Relaxed structures from a DFT study of W on Al's site in GaAlSb2 (P-4m2)

They can include metastable forms and reference structures, such as a clean host or a free molecule. Learned potentials proposed many of the starting structures, and made any amorphous part.

A periodic cell (Al23Ga24Sb48W, atomic moments summing to 0.9 μB), relaxed in r2SCAN+rVV10 with forces of up to 0.15 eV/Å left:
96
Lattice="8.6766 0 -12.2576 4.3383 13.0149 -6.1288 8.6766 4.3383 12.2576" pbc="T T T"
Sb 10.849 8.678 -13.782
Sb 10.845 13.009 -13.775
Sb 15.187 13.024 -13.81
Ga 8.684 4.336 -12.266
Ga 8.68 8.678 -12.262
Ga 13.019 8.681 -12.261
Ga 8.675 13.011 -12.256
Ga 13.017 13.016 -12.251
Sb 8.696 2.166 -10.706
Sb 8.674 6.508 -10.744
Sb 13.026 6.506 -10.748
Sb 8.678 10.842 -10.735
Sb 13.019 10.845 -10.731
Sb 17.357 15.181 -10.724
Al 6.501 2.169 -9.166
W 10.842 2.177 -9.18
Al 6.511 6.507 -9.194
Al 10.851 6.521 -9.223
Al 10.846 10.835 -9.197
Al 15.184 10.843 -9.186
Sb 10.851 4.332 -7.678
Sb 6.509 8.676 -7.655
Sb 6.511 13.012 -7.663
Sb 10.851 13.006 -7.659
Sb 15.185 13.014 -7.65
Sb 6.508 4.345 -7.646
Sb 10.849 8.667 -7.649
Sb 15.187 8.673 -7.647
Ga 4.338 4.338 -6.129
Ga 8.679 4.335 -6.122
Ga 13.018 4.335 -6.118
Ga 4.341 8.671 -6.133
Ga 8.678 8.67 -6.132
Ga 13.018 8.671 -6.126
Ga 4.344 13.012 -6.137
Ga 8.68 13.013 -6.14
Ga 13.015 13.015 -6.129
Ga 17.354 13.013 -6.128
Sb 4.342 2.168 -4.61
Sb 8.675 2.168 -4.598
Sb 4.339 6.506 -4.607
Sb 8.683 6.508 -4.603
Sb 13.011 6.506 -4.6
Sb 4.33 10.841 -4.614
Sb 8.688 10.842 -4.616
Sb 13.013 10.845 -4.611
Sb 17.35 10.844 -4.608
Sb 13.002 15.183 -4.603
Sb 17.35 15.182 -4.605
Al 2.173 2.169 -3.069
Al 6.506 2.167 -3.064
Al 10.847 2.17 -3.059
Al 6.508 6.518 -3.07
Al 10.847 6.509 -3.055
Al 15.183 6.506 -3.063
Al 6.509 10.833 -3.097
Al 10.849 10.843 -3.065
Al 15.182 10.848 -3.068
Al 19.521 10.851 -3.069
Al 15.178 15.183 -3.064
Al 19.52 15.185 -3.065
Al 10.849 15.183 -3.036
Sb 2.172 4.342 -1.536
Sb 6.514 4.345 -1.534
Sb 10.848 4.338 -1.518
Sb 15.184 4.336 -1.525
Sb 6.512 8.686 -1.523
Sb 10.85 8.679 -1.517
Sb 15.188 8.678 -1.528
Sb 10.848 13.006 -1.516
Sb 15.185 13.014 -1.524
Ga 4.343 4.336 -0.014
Ga 8.676 4.336 0.001
Ga 13.02 4.336 0.002
Ga 8.68 8.675 0.003
Ga 13.023 8.674 0.002
Ga 8.678 13.012 0.009
Ga 13.019 13.009 0.002
Sb 8.681 6.504 1.524
Sb 13.024 6.505 1.526
Sb 8.675 10.841 1.529
Sb 13.018 10.842 1.525
Sb 13.013 15.18 1.521
Sb 4.316 2.167 1.551
Al 6.511 6.508 3.063
Al 10.851 6.507 3.068
Al 10.848 10.847 3.065
Al 10.85 15.18 3.066
Al 15.183 15.181 3.061
Sb 6.51 4.346 4.612
Sb 10.845 4.337 4.604
Sb 10.846 8.679 4.604
Sb 10.846 13.013 4.608
Ga 8.68 4.337 6.132
Ga 8.68 8.672 6.131
Sb 8.675 6.505 7.656

A periodic cell (Al11Ga12Sb24W, charge +1, net moment 2 μB), relaxed in HSE06:
48
Lattice="-4.3383 -8.6766 -6.1288 4.3383 -8.6766 6.1288 -8.6766 4.3383 6.1288" pbc="T T T"
Al -6.52 -6.506 -3.034
W -2.166 -6.5 -3.023
Sb -2.166 -13.021 -1.521
Sb -6.523 -8.685 -1.537
Sb -2.179 -8.703 -1.522
Sb -6.522 -4.322 -1.531
Sb -2.181 -4.302 -1.518
Ga -4.337 -13.013 0.002
Ga -4.382 -8.674 0.023
Ga -8.7 -4.37 -0.018
Ga -4.377 -4.345 0.021
Sb 0.018 -15.181 1.547
Sb -4.336 -10.849 1.525
Sb -0.003 -10.84 1.533
Sb -8.67 -6.518 1.515
Sb -4.333 -6.51 1.537
Sb -0.005 -6.5 1.536
Sb -8.702 -2.173 1.533
Sb -4.355 -2.166 1.526
Sb -0.016 -2.17 1.532
Al -10.841 -6.536 3.028
Al -6.508 -10.839 3.055
Al -2.173 -10.834 3.065
Al -6.51 -6.504 3.059
Al -2.169 -6.502 3.073
Al -6.508 -2.177 3.089
Al -2.185 -2.175 3.067
Sb -6.517 -13.012 4.577
Sb -6.499 -8.674 4.585
Sb -2.164 -8.677 4.598
Sb 2.165 -8.668 4.611
Sb -6.501 -4.349 4.599
Sb -2.16 -4.336 4.595
Sb -6.501 0.006 4.588
Ga -0.005 -8.678 6.136
Ga -8.657 -8.641 6.115
Ga -4.339 -8.649 6.115
Ga -8.654 -4.327 6.139
Ga -4.327 -4.333 6.122
Ga -8.65 0 6.132
Ga -4.344 -0.018 6.13
Ga -8.667 4.311 6.116
Sb -4.317 -6.498 7.648
Sb 0.02 -6.508 7.648
Sb -4.338 -2.179 7.657
Al -6.491 -6.471 9.156
Al -2.149 -6.509 9.185
Al -6.505 -2.167 9.185

A periodic cell (Al11Ga12Sb24W, net moment 1 μB), relaxed in HSE06:
48
Lattice="-4.3383 -8.6766 -6.1288 4.3383 -8.6766 6.1288 -8.6766 4.3383 6.1288" pbc="T T T"
Al -6.519 -6.503 -3.035
W -2.17 -6.498 -3.031
Sb -2.178 -8.685 -1.55
Sb -2.161 -13.013 -1.524
Sb -6.513 -8.675 -1.526
Sb -6.511 -4.326 -1.527
Sb -2.168 -4.321 -1.547
Ga -4.331 -13.01 0.005
Ga -4.345 -8.68 0.02
Ga -0.009 -8.687 0.002
Ga -13.003 -4.347 0.003
Ga -8.688 -4.334 -0.011
Ga -4.34 -4.334 0.01
Ga 0.001 -4.329 0.004
Sb -4.34 -10.851 1.537
Sb 0 -10.853 1.531
Sb -8.678 -6.507 1.51
Sb -4.34 -6.502 1.537
Sb 0 -6.506 1.526
Sb -4.362 -2.164 1.536
Sb -0.017 -2.167 1.537
Sb 0.022 -15.188 1.574
Sb -8.711 -2.168 1.554
Al -10.844 -6.528 3.034
Al -6.512 -10.845 3.064
Al -2.165 -10.845 3.064
Al -6.516 -6.498 3.057
Al -2.164 -6.497 3.062
Al 2.167 -6.505 3.061
Al -6.517 -2.173 3.092
Al -2.187 -2.161 3.071
Sb -6.515 -13.02 4.58
Sb -6.507 -8.668 4.58
Sb -2.162 -8.673 4.582
Sb 2.176 -8.675 4.608
Sb -6.51 -4.346 4.605
Sb -2.158 -4.332 4.594
Sb -6.511 0.007 4.595
Ga -8.658 -8.675 6.127
Ga -4.334 -8.679 6.11
Ga -0.002 -8.683 6.129
Ga -4.33 -4.338 6.124
Ga -4.346 -0.01 6.129
Sb -4.323 -6.511 7.64
Sb 0.016 -6.513 7.648
Sb -4.34 -2.177 7.656
Al -6.493 -6.481 9.16
Al -2.158 -6.511 9.183

A periodic cell (Al11Ga12Sb24W, charge +3), relaxed in HSE06:
48
Lattice="-4.3383 -8.6766 -6.1288 4.3383 -8.6766 6.1288 -8.6766 4.3383 6.1288" pbc="T T T"
Al -6.564 -6.511 -3.008
W -2.189 -6.475 -3.018
Sb -2.175 -8.631 -1.56
Sb -2.173 -13.013 -1.514
Sb -6.526 -8.695 -1.54
Sb -6.518 -4.313 -1.535
Sb -2.144 -4.317 -1.541
Ga -8.698 -4.427 -0.052
Ga -4.42 -8.673 0.039
Ga -4.391 -4.36 0.023
Sb -4.316 -10.856 1.509
Sb -0.011 -10.826 1.54
Sb -8.657 -6.529 1.531
Sb -4.321 -6.511 1.535
Sb -4.367 -2.175 1.505
Sb 0.045 -15.182 1.591
Sb -0.005 -6.501 1.56
Sb -8.794 -2.185 1.57
Sb -0.034 -2.154 1.552
Al -6.494 -10.838 3.03
Al -10.835 -6.544 3.011
Al -2.179 -10.825 3.067
Al -6.495 -6.52 3.059
Al -2.178 -6.512 3.088
Al -6.503 -2.194 3.103
Al -2.214 -2.193 3.074
Sb -6.508 -12.998 4.566
Sb -6.515 -8.696 4.577
Sb -2.168 -8.689 4.617
Sb 2.151 -8.662 4.627
Sb -6.492 -4.369 4.595
Sb -2.171 -4.349 4.599
Sb -6.489 0.001 4.58
Ga -0.014 -8.675 6.142
Ga -8.656 -8.595 6.098
Ga -4.359 -8.596 6.08
Ga -4.324 -4.333 6.12
Ga -0.01 -4.331 6.119
Ga -4.343 -0.028 6.134
Ga -8.652 4.278 6.081
Ga -8.606 -4.312 6.156
Ga -8.591 -0.009 6.164
Sb 0.02 -6.497 7.628
Sb -4.296 -6.499 7.657
Sb -4.335 -2.184 7.659
Al -6.479 -6.443 9.134
Al -2.13 -6.508 9.188
Al -6.484 -2.163 9.19

A periodic cell (Al11Ga12Sb24W, charge -3), relaxed in HSE06:
48
Lattice="-4.3383 -8.6766 -6.1288 4.3383 -8.6766 6.1288 -8.6766 4.3383 6.1288" pbc="T T T"
W -2.468 -6.518 -3.287
Al -2.155 -10.722 -3.01
Al -6.538 -6.514 -3.017
Sb -2.126 -4.56 -1.655
Sb -2.183 -12.96 -1.577
Sb -2.097 -8.454 -1.623
Sb -6.459 -8.677 -1.477
Sb -6.483 -4.351 -1.49
Ga -4.319 -13.017 0.021
Ga -8.67 -8.655 0.004
Ga -4.198 -8.68 0
Ga -0.055 -8.703 0.026
Ga -4.212 -4.33 -0.029
Ga -0.083 -4.279 0.001
Ga -8.636 -4.271 0.079
Sb -0.25 -15.181 1.338
Sb 0.005 -10.895 1.548
Sb -4.33 -6.49 1.538
Sb 0.045 -6.489 1.498
Sb -4.304 -2.17 1.547
Sb 0.046 -2.11 1.545
Sb -4.338 -10.856 1.559
Sb -8.67 -6.504 1.553
Sb -8.798 -2.182 1.716
Al -2.125 -6.499 3.04
Al 2.16 -10.962 3.095
Al -6.509 -10.855 3.09
Al -2.156 -10.88 3.09
Al -6.486 -6.488 3.086
Al 2.155 -6.503 3.088
Al -6.503 -2.15 3.054
Al -2.129 -2.128 3.075
Sb 2.166 -8.731 4.544
Sb -6.471 -13.028 4.615
Sb -6.477 -8.669 4.604
Sb -2.147 -8.668 4.584
Sb -6.519 -4.314 4.622
Sb -2.151 -4.329 4.596
Sb -6.532 -0.006 4.631
Ga 0.026 -8.69 6.134
Ga -8.684 -8.629 6.077
Ga -4.337 -4.35 6.133
Ga -4.296 -8.777 6.186
Sb -4.359 -6.531 7.649
Sb -0.03 -6.521 7.675
Sb -4.338 -2.163 7.662
Al -2.204 -6.52 9.212
Ga -4.341 -4.377 12.207

A periodic cell (Al11Ga12Sb24W, charge -2, net moment 1 μB), relaxed in HSE06:
48
Lattice="-4.3383 -8.6766 -6.1288 4.3383 -8.6766 6.1288 -8.6766 4.3383 6.1288" pbc="T T T"
Al -6.574 -6.509 -3.063
Al -2.171 -10.794 -3.039
Sb -2.149 -8.553 -1.601
Sb -2.159 -4.457 -1.606
Sb -2.183 -12.994 -1.548
Sb -6.496 -8.666 -1.517
Sb -6.51 -4.346 -1.53
Ga -0.02 -13.023 -0.002
Ga -4.274 -8.679 -0.009
Ga -0.051 -8.702 -0.006
Ga -8.666 -4.315 0.02
Ga -4.286 -4.321 -0.028
Ga -0.057 -4.309 -0.014
Sb -0.102 -15.193 1.518
Sb -4.365 -10.854 1.537
Sb -0.015 -10.87 1.533
Sb -8.686 -6.514 1.529
Sb -4.357 -6.489 1.515
Sb 0.001 -6.503 1.499
Sb -4.315 -2.16 1.533
Sb 0.021 -2.149 1.524
Sb -8.677 -2.176 1.593
W -10.919 -2.167 2.934
Al -2.168 -6.49 3.032
Al -6.532 -10.852 3.073
Al -2.183 -10.864 3.064
Al 2.143 -10.897 3.082
Al -6.512 -6.5 3.068
Al 2.137 -6.504 3.068
Al -6.48 -2.157 3.062
Al -2.145 -2.139 3.061
Sb -6.517 -13.019 4.605
Sb -6.518 -8.674 4.596
Sb -2.169 -8.662 4.561
Sb 2.155 -8.697 4.573
Sb -6.524 -4.329 4.6
Sb -2.177 -4.327 4.585
Sb -6.534 0.004 4.601
Ga -4.322 -8.722 6.133
Ga -0.009 -8.683 6.12
Ga 4.314 -8.679 6.122
Ga -4.354 -4.349 6.125
Ga -0.009 -4.335 6.129
Ga -4.35 0.007 6.117
Sb -4.377 -6.522 7.643
Sb -0.06 -6.512 7.645
Sb -4.36 -2.168 7.648
Al -2.219 -6.506 9.195

A periodic cell (Al11Ga12Sb24W, charge -1, net moment 2 μB), relaxed in HSE06:
48
Lattice="-4.3383 -8.6766 -6.1288 4.3383 -8.6766 6.1288 -8.6766 4.3383 6.1288" pbc="T T T"
Al -6.602 -6.506 -3.043
Sb -2.145 -8.624 -1.583
Sb -2.152 -4.385 -1.585
Sb -2.168 -12.998 -1.534
Sb -6.496 -8.669 -1.517
Sb -6.511 -4.338 -1.525
Ga -0.007 -17.339 0.008
Ga -4.34 -13.007 0.003
Ga -0.005 -13.027 0.009
Ga -8.675 -8.677 0.003
Ga -4.293 -8.675 -0.007
Ga -0.021 -8.692 -0.009
Ga -8.661 -4.304 0.031
Ga -4.302 -4.331 -0.021
Ga -0.023 -4.322 -0.01
Sb -0.015 -10.858 1.527
Sb -4.349 -10.846 1.536
Sb -8.659 -6.508 1.527
Sb -4.341 -6.496 1.523
Sb 0.011 -6.506 1.513
Sb -4.292 -2.168 1.528
Sb 0.021 -2.154 1.524
Sb -0.115 -15.186 1.566
Sb -8.628 -2.173 1.623
Al -2.158 -6.498 3.046
W -10.897 -2.166 2.981
Al -2.175 -10.855 3.069
Al 2.154 -10.858 3.051
Al -6.515 -10.849 3.077
Al -10.829 -6.491 3.055
Al -6.496 -6.507 3.078
Al 2.159 -6.505 3.069
Al -6.435 -2.165 3.082
Al -2.137 -2.15 3.07
Sb -6.504 -13.011 4.617
Sb -6.504 -8.681 4.61
Sb -2.164 -8.668 4.577
Sb 2.166 -8.689 4.593
Sb -6.502 -4.335 4.606
Sb -2.166 -4.333 4.59
Sb -6.511 0.001 4.606
Ga -4.316 -8.725 6.146
Ga -0.004 -8.682 6.127
Ga -4.335 -4.348 6.133
Sb -4.354 -6.524 7.648
Sb -0.062 -6.508 7.647
Sb -4.343 -2.174 7.657
Al -2.207 -6.503 9.21

A periodic cell (Al11Ga12Sb24W, charge -1), relaxed in HSE06 with forces of up to 0.22 eV/Å left:
48
Lattice="-4.3383 -8.6766 -6.1288 4.3383 -8.6766 6.1288 -8.6766 4.3383 6.1288" pbc="T T T"
Al -6.508 -6.503 -3.065
W -2.176 -6.5 -3.071
Sb -2.177 -8.64 -1.559
Sb -2.17 -4.369 -1.552
Sb -2.17 -13.013 -1.535
Sb -6.499 -8.671 -1.53
Sb -6.51 -4.333 -1.531
Ga -4.336 -13.013 0.004
Ga -0.001 -13.032 0.002
Ga -8.671 -8.677 0
Ga -4.318 -8.684 0.012
Ga -0.022 -8.693 -0.01
Ga -8.669 -4.323 0.012
Ga -4.325 -4.33 0.002
Ga -0.014 -4.322 -0.009
Sb -4.353 -10.853 1.541
Sb -0.001 -10.858 1.523
Sb -8.673 -6.511 1.524
Sb -4.341 -6.502 1.529
Sb -0.002 -6.506 1.508
Sb -4.342 -2.162 1.535
Sb 0.007 -2.162 1.52
Sb 0.031 -15.194 1.559
Sb -8.715 -2.171 1.566
Al -6.516 -10.848 3.083
Al -2.169 -10.846 3.063
Al 2.164 -10.85 3.063
Al -10.844 -6.501 3.064
Al -6.505 -6.504 3.069
Al -2.161 -6.497 3.052
Al 2.153 -6.507 3.062
Al -6.509 -2.165 3.069
Al -2.159 -2.158 3.063
Sb -6.509 -13.02 4.602
Sb -6.506 -8.669 4.598
Sb -2.169 -8.666 4.582
Sb 2.168 -8.678 4.594
Sb -6.504 -4.336 4.604
Sb -2.165 -4.333 4.594
Sb -6.505 0.004 4.602
Ga -4.326 -8.697 6.135
Ga -0.005 -8.679 6.127
Ga 4.333 -8.671 6.129
Ga -4.336 -4.339 6.134
Sb -4.342 -6.511 7.651
Sb -0.004 -6.51 7.656
Sb -4.341 -2.169 7.661
Al -2.178 -6.505 9.199

A periodic cell (Al11Ga12Sb24W, charge +1, net moment 2 μB), relaxed in DD-RSH-CAM:
48
Lattice="-4.3383 -8.6766 -6.1288 4.3383 -8.6766 6.1288 -8.6766 4.3383 6.1288" pbc="T T T"
Al -6.518 -6.505 -3.041
W -2.165 -6.499 -3.016
Sb -2.162 -13.017 -1.528
Sb -6.515 -8.679 -1.542
Sb -2.181 -8.709 -1.527
Sb -6.525 -4.326 -1.534
Sb -2.177 -4.297 -1.519
Ga -4.336 -13.012 -0.002
Ga -4.377 -8.678 0.022
Ga -8.701 -4.368 -0.013
Ga -4.375 -4.339 0.018
Sb 0.02 -15.185 1.549
Sb -4.336 -10.854 1.533
Sb -0.006 -10.84 1.537
Sb -8.666 -6.52 1.521
Sb -4.336 -6.507 1.536
Sb -0.002 -6.506 1.539
Sb -8.699 -2.167 1.532
Sb -4.35 -2.168 1.537
Sb -0.016 -2.163 1.533
Al -10.842 -6.534 3.024
Al -6.511 -10.842 3.055
Al -2.174 -10.833 3.07
Al -6.508 -6.503 3.063
Al -2.169 -6.502 3.07
Al -6.511 -2.176 3.086
Al -2.18 -2.175 3.072
Sb -6.511 -13.011 4.575
Sb -6.507 -8.678 4.578
Sb -2.164 -8.672 4.597
Sb 2.165 -8.671 4.606
Sb -6.5 -4.345 4.596
Sb -2.165 -4.34 4.593
Sb -6.505 0.003 4.585
Ga -0.004 -8.68 6.137
Ga -8.657 -8.645 6.117
Ga -4.346 -8.649 6.109
Ga -8.656 -4.33 6.135
Ga -4.329 -4.335 6.128
Ga -8.65 -0.001 6.136
Ga -4.343 -0.013 6.125
Ga -8.664 4.314 6.112
Sb -4.315 -6.506 7.654
Sb 0.013 -6.506 7.651
Sb -4.343 -2.172 7.658
Al -6.493 -6.475 9.154
Al -2.15 -6.509 9.19
Al -6.504 -2.168 9.19

A periodic cell (Al11Ga12Sb24W, net moment 1 μB), relaxed in DD-RSH-CAM:
48
Lattice="-4.3383 -8.6766 -6.1288 4.3383 -8.6766 6.1288 -8.6766 4.3383 6.1288" pbc="T T T"
Al -6.517 -6.504 -3.045
W -2.171 -6.5 -3.028
Sb -2.158 -13.011 -1.532
Sb -6.505 -8.673 -1.53
Sb -2.179 -8.689 -1.55
Sb -6.514 -4.331 -1.534
Sb -2.168 -4.317 -1.545
Ga -4.331 -13.01 0
Ga -4.341 -8.682 0.021
Ga -0.009 -8.687 0
Ga -8.685 -4.333 -0.006
Ga -4.343 -4.331 0.008
Ga 0 -4.328 0.006
Sb -4.34 -10.855 1.545
Sb -0.002 -10.851 1.532
Sb -8.675 -6.508 1.516
Sb -4.342 -6.5 1.536
Sb 0.004 -6.508 1.528
Sb -4.354 -2.167 1.545
Sb -0.015 -2.162 1.538
Sb 0.022 -15.192 1.571
Sb -8.706 -2.165 1.555
Al -10.844 -6.523 3.035
Al -6.516 -10.846 3.064
Al -2.165 -10.843 3.069
Al -6.514 -6.5 3.061
Al -2.164 -6.497 3.058
Al 2.166 -6.506 3.065
Al -6.517 -2.171 3.087
Al -2.18 -2.163 3.075
Sb -6.512 -13.017 4.581
Sb -6.509 -8.673 4.578
Sb -2.16 -8.667 4.58
Sb 2.171 -8.679 4.6
Sb -6.509 -4.342 4.599
Sb -2.163 -4.336 4.591
Sb -6.515 0.004 4.591
Ga -8.66 -8.679 6.129
Ga -4.333 -8.682 6.11
Ga -0.003 -8.684 6.132
Ga -4.334 -4.338 6.127
Ga -4.344 -0.005 6.125
Ga -8.668 4.333 6.126
Sb -4.322 -6.516 7.644
Sb 0.008 -6.509 7.652
Sb -4.344 -2.17 7.657
Al -6.494 -6.487 9.16
Al -2.161 -6.51 9.188

A periodic cell (Al11Ga12Sb24W, charge -1), relaxed in DD-RSH-CAM:
48
Lattice="-4.3383 -8.6766 -6.1288 4.3383 -8.6766 6.1288 -8.6766 4.3383 6.1288" pbc="T T T"
Al -2.186 -10.835 -3.07
Al -6.516 -6.504 -3.074
W -2.198 -6.5 -3.068
Sb -2.175 -13.009 -1.55
Sb -2.185 -8.642 -1.564
Sb -2.175 -4.367 -1.56
Sb -6.508 -8.666 -1.536
Sb -6.519 -4.338 -1.544
Ga -0.006 -13.032 -0.007
Ga -4.327 -8.684 0.011
Ga -0.034 -8.697 -0.009
Ga -8.685 -4.323 -0.005
Ga -4.333 -4.324 -0.005
Ga -0.026 -4.321 -0.01
Sb 0.014 -15.2 1.547
Sb -4.359 -10.857 1.542
Sb -0.007 -10.861 1.526
Sb -8.695 -6.507 1.517
Sb -4.36 -6.495 1.528
Sb -0.011 -6.508 1.51
Sb -4.352 -2.164 1.542
Sb -0.009 -2.16 1.521
Sb -8.73 -2.17 1.56
Al -2.175 -6.491 3.044
Al 2.163 -10.856 3.055
Al -6.533 -10.847 3.064
Al -2.173 -10.848 3.061
Al -6.529 -6.497 3.057
Al 2.141 -6.507 3.059
Al -6.529 -2.163 3.058
Al -2.172 -2.154 3.063
Sb -6.52 -13.019 4.579
Sb -6.52 -8.669 4.575
Sb -2.169 -8.662 4.565
Sb 2.157 -8.686 4.577
Sb -6.523 -4.332 4.591
Sb -2.176 -4.33 4.585
Sb -6.527 0.005 4.584
Ga -4.335 -8.701 6.113
Ga -0.008 -8.683 6.122
Ga 4.324 -8.679 6.114
Ga -4.351 -4.342 6.123
Ga -0.002 -4.337 6.124
Ga -4.352 0.004 6.114
Sb -4.351 -6.52 7.639
Sb -4.361 -2.166 7.649
Sb -0.013 -6.511 7.651
Al -2.187 -6.508 9.182

A periodic cell (Al11Ga12Sb24W, charge +3), relaxed in DD-RSH-CAM:
48
Lattice="-4.3383 -8.6766 -6.1288 4.3383 -8.6766 6.1288 -8.6766 4.3383 6.1288" pbc="T T T"
Al -6.564 -6.511 -3.008
W -2.194 -6.47 -3.013
Sb -2.175 -8.633 -1.57
Sb -2.172 -13.015 -1.519
Sb -6.524 -8.695 -1.546
Sb -6.515 -4.312 -1.541
Sb -2.141 -4.308 -1.548
Ga -8.695 -4.42 -0.052
Ga -4.415 -8.674 0.036
Ga -4.385 -4.361 0.019
Sb -4.316 -10.856 1.515
Sb -0.011 -10.829 1.548
Sb -8.657 -6.525 1.537
Sb -4.321 -6.511 1.54
Sb -4.368 -2.176 1.509
Sb 0.041 -15.183 1.599
Sb -0.005 -6.501 1.565
Sb -8.796 -2.187 1.581
Sb -0.034 -2.151 1.56
Al -6.492 -10.838 3.03
Al -10.835 -6.546 3.013
Al -2.179 -10.824 3.066
Al -6.495 -6.522 3.058
Al -2.178 -6.513 3.088
Al -6.504 -2.195 3.099
Al -2.216 -2.193 3.073
Sb -6.508 -12.998 4.56
Sb -6.515 -8.697 4.573
Sb -2.169 -8.689 4.611
Sb 2.151 -8.66 4.622
Sb -6.496 -4.369 4.588
Sb -2.171 -4.349 4.592
Sb -6.489 0 4.572
Ga -0.015 -8.675 6.142
Ga -8.656 -8.601 6.101
Ga -4.359 -8.604 6.083
Ga -4.326 -4.336 6.118
Ga -0.009 -4.331 6.119
Ga -4.343 -0.028 6.134
Ga -8.652 4.282 6.083
Ga -8.612 -4.315 6.156
Ga -8.592 -0.006 6.164
Sb 0.02 -6.497 7.633
Sb -4.295 -6.503 7.662
Sb -4.334 -2.185 7.665
Al -6.478 -6.439 9.134
Al -2.129 -6.507 9.187
Al -6.485 -2.163 9.189

A periodic cell (Al11Ga12Sb24W, charge +3, net moment 2 μB), relaxed in DD-RSH-CAM:
48
Lattice="-4.3383 -8.6766 -6.1288 4.3383 -8.6766 6.1288 -8.6766 4.3383 6.1288" pbc="T T T"
W -2.182 -6.489 -3.054
Al -6.531 -6.502 -3.043
Sb -2.166 -13.013 -1.514
Sb -6.517 -8.692 -1.525
Sb -2.173 -8.685 -1.533
Sb -6.517 -4.327 -1.516
Sb -2.163 -4.307 -1.522
Ga -4.371 -8.672 -0.001
Ga -8.693 -4.371 -0.026
Ga -4.361 -4.348 0.001
Sb -0.018 -15.186 1.545
Sb -4.34 -10.838 1.548
Sb -8.678 -6.524 1.538
Sb -4.334 -6.509 1.549
Sb -8.684 -2.172 1.528
Sb -4.346 -2.183 1.538
Sb -0.002 -2.177 1.545
Sb -0.005 -10.825 1.557
Sb 0.007 -6.506 1.554
Al -6.512 -10.846 3.039
Al -10.842 -6.525 3.042
Al -6.51 -6.513 3.038
Al -2.162 -6.509 3.047
Al -2.174 -2.174 3.04
Al -2.175 -10.838 3.054
Al 2.172 -6.504 3.074
Al -6.505 -2.178 3.061
Sb -6.513 -13.013 4.592
Sb -6.51 -8.673 4.596
Sb -2.16 -8.672 4.62
Sb 2.17 -8.668 4.619
Sb -6.503 -4.349 4.602
Sb -2.16 -4.337 4.612
Sb -6.505 -0.009 4.59
Ga -4.344 -8.652 6.099
Ga 0.008 -8.675 6.129
Ga -8.664 -8.638 6.109
Ga -8.652 -4.328 6.125
Ga -4.329 -4.334 6.104
Ga 0.007 -4.34 6.119
Ga -8.643 -0.003 6.126
Ga -4.344 -0.009 6.109
Ga -8.663 4.314 6.105
Sb -4.333 -6.499 7.668
Sb -0.001 -6.512 7.676
Sb -4.348 -2.173 7.682
Al -6.498 -6.473 9.173
Al -2.167 -6.503 9.176

A periodic cell (Al11Ga12Sb24W, charge -3), relaxed in DD-RSH-CAM with forces of up to 0.16 eV/Å left:
48
Lattice="-4.3383 -8.6766 -6.1288 4.3383 -8.6766 6.1288 -8.6766 4.3383 6.1288" pbc="T T T"
W -2.477 -6.518 -3.301
Al -2.153 -10.716 -3.004
Al -6.544 -6.515 -3.012
Sb -2.121 -4.568 -1.657
Sb -2.184 -12.958 -1.586
Sb -2.091 -8.444 -1.625
Sb -6.457 -8.68 -1.48
Sb -6.482 -4.35 -1.494
Ga -4.317 -13.018 0.022
Ga -8.67 -8.654 0.005
Ga -4.195 -8.681 -0.001
Ga -0.052 -8.706 0.029
Ga -4.209 -4.329 -0.031
Ga -0.081 -4.276 0.003
Ga -8.633 -4.269 0.079
Sb -0.268 -15.18 1.337
Sb -4.331 -6.49 1.54
Sb 0.046 -6.488 1.5
Sb -4.341 -10.855 1.565
Sb 0.005 -10.897 1.558
Sb -8.672 -6.502 1.56
Sb -4.302 -2.172 1.553
Sb 0.048 -2.11 1.554
Sb -8.798 -2.183 1.724
Al -2.126 -6.497 3.038
Al 2.159 -10.968 3.1
Al -6.51 -10.854 3.092
Al -2.159 -10.878 3.091
Al -6.486 -6.487 3.086
Al 2.156 -6.503 3.088
Al -6.501 -2.15 3.052
Al -2.128 -2.13 3.075
Sb 2.167 -8.733 4.535
Sb -6.467 -13.029 4.61
Sb -6.472 -8.667 4.598
Sb -2.147 -8.666 4.577
Sb -6.519 -4.313 4.616
Sb -2.15 -4.329 4.59
Sb -6.532 -0.007 4.626
Ga 0.028 -8.69 6.133
Ga -8.684 -8.628 6.073
Ga -4.336 -4.352 6.132
Ga -4.293 -8.781 6.187
Sb -4.364 -6.534 7.654
Sb -0.035 -6.522 7.682
Sb -4.338 -2.163 7.667
Al -2.209 -6.521 9.211
Ga -4.34 -4.378 12.204

A periodic cell (Al11Ga12Sb24W, charge -2, net moment 1 μB), relaxed in DD-RSH-CAM with forces of up to 0.12 eV/Å left:
48
Lattice="-4.3383 -8.6766 -6.1288 4.3383 -8.6766 6.1288 -8.6766 4.3383 6.1288" pbc="T T T"
Al -6.583 -6.509 -3.063
Al -2.17 -10.792 -3.035
Sb -2.182 -12.993 -1.555
Sb -2.146 -8.549 -1.605
Sb -2.159 -4.46 -1.61
Sb -6.494 -8.666 -1.522
Sb -6.509 -4.346 -1.536
Ga -0.019 -13.025 -0.002
Ga -4.272 -8.679 -0.01
Ga -0.049 -8.705 -0.005
Ga -8.665 -4.315 0.021
Ga -4.286 -4.32 -0.029
Ga -0.056 -4.308 -0.014
Sb -0.113 -15.194 1.526
Sb -4.367 -10.853 1.543
Sb -0.016 -10.871 1.541
Sb -8.687 -6.514 1.535
Sb -4.358 -6.489 1.52
Sb 0.001 -6.503 1.503
Sb -4.311 -2.16 1.539
Sb 0.024 -2.149 1.53
Sb -8.669 -2.177 1.601
W -10.92 -2.167 2.923
Al -2.168 -6.489 3.031
Al -6.533 -10.852 3.074
Al -2.185 -10.863 3.064
Al 2.143 -10.899 3.086
Al -6.512 -6.5 3.067
Al 2.137 -6.504 3.068
Al -6.474 -2.157 3.063
Al -2.143 -2.139 3.061
Sb -6.516 -13.019 4.6
Sb -6.516 -8.673 4.591
Sb -2.169 -8.661 4.554
Sb 2.156 -8.697 4.566
Sb -6.524 -4.329 4.595
Sb -2.176 -4.326 4.579
Sb -6.534 0.005 4.596
Ga -4.321 -8.724 6.133
Ga -0.009 -8.683 6.119
Ga 4.315 -8.679 6.122
Ga -4.353 -4.35 6.125
Ga -0.008 -4.335 6.129
Ga -4.349 0.007 6.117
Sb -4.382 -6.524 7.648
Sb -0.067 -6.513 7.651
Sb -4.361 -2.169 7.654
Al -2.224 -6.506 9.195
